With r2SCAN+rVV10, we obtain for Mg5Sr (P6/mmm, no. 191) (no spin) a volume of 28 Å³/atom.
With r2SCAN, we obtain for Co2Zr3Ge3 (Cmcm, no. 63) a volume of 16 Å³/atom.
With r2SCAN, we obtain for Al4Pa (Imma, no. 74) a bulk modulus of 101 GPa.
Calculations on AlInBaTe4 (I222, no. 23) with G₀W₀@r2SCAN yield a calculated excess of the least direct gap over the band gap by G0W0, before the exciton of 0.21 eV.
Calculations on Al2VO5 (Cmcm) with HSE06 (on a learned potential's structures, which DFT didn't relax again where its forces were small, with any size correction from that potential's own relaxations, and in HSE06's lattice) yield a migration barrier for interstitial Cu along the easiest path, by HSE06 of 1.232 eV.
With r2SCAN+rVV10, we obtain for a neutral Te-site vacancy in HgAg2GeTe3S (Cm, no. 8) a change of the net moment by a vacancy of 0.00 μB.
Calculations on ZrY2N3 (C2/m, no. 12) with r2SCAN yield a surface energy of the lowest termination of the easiest face of 1.28 J/m² and a work function of the lowest termination of the easiest face of 1.68 eV.
Calculations on AgZn2O4B (P21/c, no. 14) (element: Ag, temperature: 600, vacancies: 2) with PET-MAD, by classical dynamics (remark: perhaps an upper limit) yield a log10 of Ag's tracer diffusion coefficient (or its upper limit) at 600 K with 2% of its sites empty, in dynamics under a universal potential of -6.41 cm²/s.